DFT results

With r²SCAN+rVV10, we obtain for cubic BiRhSe in P213 a K_0 of 117 GPa. Calculations on orthorhombic CoPS (cobalt phosphosulfide) in Pca21 with r2SCAN yield a K_0 of 159 GPa.